Simulation summary

crystal & space group & case & theory & remark & result \\
\hline
amorphous mixed oxide of indium, gallium and zinc in the atomic proportions 5:1:3 & - & In atom (bonded to 6 O; to 5 O without the defect; 3.36 Å from the defect) at an O vacancy holding two H (charge 0; as two H on metals; the missing O was bonded to 3 In and 1 Ga; nearest metals Ga at 1.9 Å, In at 2.3 Å, In at 2.3 Å, In at 2.4 Å and In at 3.5 Å) & HSE06 on r2SCAN geometries & such values missed their lab check, which had only other elements; a learned potential made the glass; the sign means little, as η is near 1 & quadrupole coupling C_Q of ¹¹⁵In 267 MHz \\
(O₂)_i in amorphous In–Ga–Zn–O (In:Ga:Zn = 3:1:1) & - & at a site beside a void where it rests at charge 0 as a triplet O2 molecule, with O bonded to In at 2.59 Å, and O bonded to no metal & HSE06 (relaxed in HSE06) & a learned potential made the glass; not checked against measurements, and a related check on crystals missed; one site in one model; includes a lasting rearrangement of the glass & effective correlation energy U 0.39 eV \\
monoclinic ZrO₂(1̄11), hydroxylated (4.5 bridging OH per nm²) & - & reaction [C4H9O]* + Ru(tmm)(CO)3 → [C4H9O]Ru(tmm)(CO)2* + CO (Ru(tmm)(CO)3 = tricarbonyl(trimethylenemethane)ruthenium) at a full inhibitor layer of butanal (bound by butanal + H* → C4H9O*; 3.0 per nm²), less one molecule per cell,, 1.33 nm² cell, gas at 10 Pa & transition-state theory on rev-vdW-DF2//r2SCAN+rVV10 & not checked against measurements; an unconfirmed saddle; with estimated vibrations & log10 of the rate constant of the reaction from the adsorbed state in s⁻¹ (250 °C) -6.3 \\
sinoite (disilicon dinitride oxide) & - & Hᵢ & DD-RSH-CAM & a lower state may be missing; this method missed its lab check & highest stable charge 1 e; lowest stable charge -1 e \\
organosilicate glass (SiCOH) with CH3/Si = 2/3 (Si₂₇C₁₈O₄₅H₅₄ model) & - & reaction Si-CH3 + H2 → Si-H + CH4 of one molecule with one Si-CH3 bond, at one 1.84 Å bond picked for a low transition state, with the attacked Si bonded to 3 O and 1 C, and the leaving C to 3 H and 1 Si at angles of 110°, 111° and 112° to the bond & transition-state theory on r2SCAN+rVV10 & not checked against measurements; the glass is a bond-switching model; other bonds change too; no tunnelling or back reaction & log10 of the prefactor in s⁻¹ (including the zero-point term, 25 °C) 9.6; log10 of the rate constant in s⁻¹ (once the molecule is beside the bond, 400 °C) -12.8; log10 of the rate per bond in s⁻¹ (in equilibrium with the gas at 1 bar, 400 °C) -15.5; log10 of the prefactor in s⁻¹ (including the zero-point term, 400 °C) 9.7; log10 of the rate constant in s⁻¹ (once the molecule is beside the bond, 900 °C) -3.4; log10 of the rate per bond in s⁻¹ (in equilibrium with the gas at 1 bar, 900 °C) -6.0 \\
cassiterite (tin dioxide) & - & - & r²SCAN & - & top of the phonon bands (120-site supercell, without LO-TO splitting) 774 cm-1 \\
Al vacancy on Al/Ni-terminated D513 Ni2Al3(01-11) & - & ideal cut, lowest-energy termination & RPBE & not checked against measurements; its lowest form is Ni vacancy plus Ni on Al's site; a lower form of the defect may exist; this ideal face wouldn't be stable in equilibrium & effective formation energy (against the bulk, stoichiometric crystal at 300 °C) 1.36 eV \\
an adlayer of CH3O on Al/Ni-terminated NiAl(110) & - & 0.94 nm² cell & r2SCAN+rVV10//rev-vdW-DF2 & not checked against measurements & mean formation energy per adsorbate (1.1 per nm², against CH4(g), H2O(g) and H2(g)) 0.23 eV; mean formation energy per adsorbate (3.2 per nm², against CH4(g), H2O(g) and H2(g)) 0.22 eV; mean formation energy per adsorbate (4.3 per nm², against CH4(g), H2O(g) and H2(g)) 0.20 eV; mean formation energy per adsorbate (5.3 per nm², against CH4(g), H2O(g) and H2(g)) 0.25 eV; mean formation energy per adsorbate (6.4 per nm², against CH4(g), H2O(g) and H2(g)) 0.28 eV; mean formation energy per adsorbate (7.5 per nm², against CH4(g), H2O(g) and H2(g)) 0.29 eV \\
amorphous HfO2 with 6.7 OH per nm² & - & reaction O-H* + HfCp(NMe2)3 → O-Hf(C5H5)(NMe2)2* + HNMe2 (HfCp(NMe2)3 = (cyclopentadienyl)tris(dimethylamido)hafnium) at a full inhibitor layer of ethanethiol (bound by EtSH + OH* → C2H5S* + H2O; 3.3 per nm²), less one molecule per cell,, 1.19 nm² cell & r2SCAN+rVV10 & not checked against measurements; a spectator ligand has slipped on or left its metal; one patch of a glass that a learned potential made & reaction energy (from the separated reactants to the adsorbed products) -0.92 eV \\
ruthenium aluminide & Pm3̄m & Sn_{Al} & r²SCAN & not checked against measurements & formation energy relative to that of Sn's most stable site (extreme Ru-rich limit, where a native defect costs no energy) 0.00 eV; formation energy relative to that of Sn's most stable site (extreme Al-rich limit, where a native defect costs no energy) 0.22 eV; formation energy relative to that of Sn's most stable site (chemical potentials midway between their two extremes) 0.00 eV \\
amorphous form of InGaZnO₄ & - & O atom (bonded to 2 In and 1 Ga; 2.95 Å from the defect) at an O vacancy holding two H (charge +2; as one H on metal and a hydroxyl; the missing O was bonded to 3 In and 1 Zn; nearest metals Zn at 1.7 Å, In at 2.2 Å, In at 2.3 Å, In at 2.5 Å and Zn at 3.0 Å) & r²SCAN & such values missed their lab check; a learned potential made the glass & quadrupole coupling C_Q of ¹⁷O 4.23 MHz; field-gradient asymmetry η 0.45 \\
pair of neutral He and Mn atoms in vacuum & - & lowest electronic state found, relative to the separate atoms & scalar-relativistic LDA & not checked against measurements & interaction energy (0.05 Å apart) 10023.1 eV; interaction energy (0.07 Å apart) 6342.8 eV; interaction energy (0.1 Å apart) 3752.5 eV; interaction energy (0.125 Å apart) 2646.2 eV; interaction energy (0.15 Å apart) 1962.5 eV; interaction energy (0.2 Å apart) 1176.0 eV \\
α-cristobalite SiO2(101) with 4.9 single silanols per nm² & - & reaction O-H* + Si(nPr)(OMe)3 → O-Si(nPr)(OMe)2* + MeOH (first ligand exchange), 1.63 nm² cell & r2SCAN+rVV10 & - & H-O distance at the transition state (a bond that the reaction forms, shorter of two) 1.21 Å; H-O distance at the transition state (a bond that the reaction forms, longer of two) 1.31 Å; Si-O distance at the transition state (a bond that the reaction forms) 1.71 Å; O-H distance at the transition state (a bond that the reaction breaks, shorter of two) 1.12 Å; O-H distance at the transition state (a bond that the reaction breaks, longer of two) 1.19 Å; Si-O distance at the transition state (a bond that the reaction breaks) 1.82 Å \\
Ru(0001) (clean surface) & - & reaction Ru(tmm)(CO)3 → C7H5O3Ru* + H* (by C-H scission; Ru(tmm)(CO)3 = tricarbonyl(trimethylenemethane)ruthenium) at a full inhibitor layer of trimethylamine (bound by NMe3 → C3H8N* + ½ H2; 3.2 per nm²), 1.57 nm² cell, gas at 10 Pa & transition-state theory on optB88-vdW//r2SCAN+rVV10 & not checked against measurements; assumes that the H is carried off; with estimated vibrations & log10 of the net rate per site in s⁻¹, ignoring competing reactions (150 °C) -10.1; log10 of the net rate per site in s⁻¹, ignoring competing reactions (250 °C) -8.5; log10 of the net rate per site in s⁻¹, ignoring competing reactions (350 °C) -7.3 \\
zinc oxide & - & N_{O}, charge -1, C3v symmetry & HSE06 at r2SCAN's lattice & - & mean distance from N to 4 Zn neighbours (for the defect's N) 1.909 Å \\
pair of neutral He and Bi atoms in vacuum & - & lowest electronic state found, classical scattering by the repulsive part of the potential, by centre-of-mass energy & scalar-relativistic Hartree-Fock & not checked against measurements & momentum-transfer cross section (at 100 eV) 2.05 Å²; momentum-transfer cross section (at 300 eV) 1.04 Å²; momentum-transfer cross section (at 1000 eV) 0.437 Å²; momentum-transfer cross section (at 3000 eV) 0.172 Å² \\
MgF₂(110) surface & - & reaction Mg* + F* + SiBr4(g) → MgBr* + SiFBr3(g) at a top Mg atom (originally bonded to 5 F), 1.58 nm² cell & RPBE//r2SCAN+rVV10 & not checked against measurements; a state may be metastable & reaction energy of the ligand's uptake 0.81 eV \\
B(OH)₂-NHBH₂(aq) & - & before any attack on the bond shown by the dash & B3LYP-D4/C-PCM & - & B-N distance (bond to the leaving group) 1.450 Å \\
the reaction AlClI3* → AlClI2* + I* on Al/Sc-terminated Al3Sc(111) & - & - & rev-vdW-DF2 & this method missed its lab check; further bonds break past the saddle & activation barrier from the adsorbed reactant 0.17 eV \\
the reaction Co(CH2CHCH2)* → Co(CH2CHCH)* + H* on Co/Si-terminated CoSi(100) precovered with 15.4 Si per nm² & - & 1.17 nm² cell & RPBE//rev-vdW-DF2 & the surface itself rearranges; the layer rearranges into a higher form than its reference, and a lower one may exist; the barrier may be too low, as DFT didn't follow the whole path & activation barrier from the adsorbed reactant 1.27 eV; reverse activation barrier from the separately adsorbed products 1.14 eV \\
electron-induced heterolytic cleavage GaClBr → GaBr⁺ + Cl⁻ in the gas phase & - & - & r2SCAN-D4//ωB97X-D3(BJ) & not checked against measurements & thermochemical threshold energy at 0 K 8.27 eV \\
Cu(111)/Ru₂Al₃(110) interface (fcc/Os₂Al₃ structure) & - & listed from the bottom up, matched at 12:2 surface cells, strained by up to 2.6%, each crystal's close-packed rows turned from the last one's by 11° & r²SCAN & an idealized interface & net Bader charge per area of the lower Cu -3.0 e/nm²; net Bader charge per area of the upper Ru2Al3 3.0 e/nm² \\
(441)/(2̄2̄5) asymmetric tilt boundary with a Σ11 misorientation about [11̄0] in face-centred cubic Rh & - & - & RPBE & the same calculation in r2SCAN missed its lab check; a lower structure may exist; may depend on the cell's size & grain boundary energy 1.061 J/m² \\
Al on N's site in a stack of orthorhombic Hf0.5Zr0.5O2 between TiN(111) electrodes with 5.6 more O per nm² & - & in the electrode's outer plane at interface 1, at a site bonded to 6 Ti, 6.3×10¹³ per cm² & HSE06 & one site in one model; the defect moves or rebonds away from this site; run without spin & Bader charge of the Al atom 1.61 e \\
Mo(110) (clean surface) & - & bis(diethylamino)silane adsorbed on a full inhibitor layer of aniline (bound by aniline → C6H6N* + ½ H2; 2.6 per nm²), 1.54 nm² cell & transition-state theory on rev-vdW-DF2//r2SCAN+rVV10 & not checked against measurements; with estimated vibrations & log10 of the rate constant of molecular desorption in s⁻¹ (150 °C) 12.1 \\
RuSi & Pm-3m & interstitial B, most stable site, B next to 2 Si and 4 Ru, B taken from B2H6 with release of H2 & r²SCAN & not checked against measurements & solution energy (without zero-point energy) 2.90 eV; solution energy (with zero-point energy) 2.60 eV \\
gas-phase dissociation SeCl(OiPr) → SeCl + OiPr & - & - & ωB97M-V//ωB97X-D3(BJ) & not checked against measurements & bond dissociation energy at 0 K 2.36 eV \\
amorphous form of In₂O₃ & - & O atom (of a hydroxyl; neighbours In at 2.23 Å (which has 6 O), In at 2.32 Å (6 O), In at 2.33 Å (6 O); H at 0.970 Å; 0.97 Å from the defect) at interstitial H (charge +1; as a hydroxyl; nearest metals In at 2.5 Å, In at 2.6 Å, In at 2.7 Å, In at 2.8 Å and In at 3.0 Å) & LAK with a full core hole on r2SCAN geometries & such values missed their lab check; a learned potential made the glass & shift of the onset of the O K-edge absorption (relative to the same atom without the defect) 1.92 eV; shift of the centroid of the O K-edge absorption (relative to the same atom without the defect) 0.83 eV \\
pristine TiN(100) & - & reaction [C2H3O2]* + Ru(dmbd)(CO)3 → [C2H3O2]Ru(dmbd)(CO)2* + CO (Ru(dmbd)(CO)3 = tricarbonyl(2,3-dimethylbutadiene)ruthenium) at a full inhibitor layer of acetic acid (bound by AcOH → C2H3O2* + ½ H2; 5.6 per nm²), less one molecule per cell,, 1.78 nm² cell, gas at 10 Pa & transition-state theory on optB88-vdW//r2SCAN+rVV10 & not checked against measurements; a spectator ligand has slipped on or left its metal; an upper limit; assumes that the by-product leaves freely; its electronic state is in doubt; no saddle was found; the final products' energy is unknown; the products lie above the transition state; with estimated vibrations & log10 of the net rate per site in s⁻¹, ignoring competing reactions (150 °C) -20.9; log10 of the net rate per site in s⁻¹, ignoring competing reactions (250 °C) -17.3; log10 of the net rate per site in s⁻¹, ignoring competing reactions (350 °C) -15.0 \\
alpha-Al2O3 & R-3c & interstitial Zn & r2SCAN with HSE06 band edges & a lower state may be missing & zero phonon line (hole capture at charge 0) 6.57 eV; relaxation energy (hole capture at charge 0) 1.63 eV; mean phonon energy (hole capture at charge 0) 77 meV; lower bound on the Huang Rhys factor (hole capture at charge 0) 21.1; classical barrier to nonradiative capture (hole capture at charge 0) 3.75 eV; emission width at 300 K (hole capture at charge 0) 0.88 eV \\
NH₂/NH-terminated a-Si₃N₄ (4.3 NH₂ nm⁻², 4.3 NH nm⁻²) & - & etch step (*N)3Si(NH2) + HF(g) → (*N)2SiF(NH2) + *NH (HF breaking the Si-N back bond), at the Si that starts bonded to N at 1.73, N at 1.73, N at 1.79 and N at 1.79 Å, whose 1.79 Å bond breaks, 1.16 nm² cell & rev-vdW-DF2//r2SCAN+rVV10 & not checked against measurements; its edge-sharing tetrahedra may be unusually reactive; one patch of a glass that a learned potential made; one site of one small amorphous model; the surface is metastable, as it has a lower form & reaction energy (from the separated reactants to the product) -1.60 eV \\
Zn_Si in NbSi₂(101̄2) (Si termination, depth 1.9 Å) & - & - & rev-vdW-DF2 & this method missed its lab check on pure metals & substitution energy (Zn taken from solid Zn, Si returned to solid Si) 1.35 eV; segregation energy (from the like site 4.1 Å deep, negative if this site is favored) 0.22 eV \\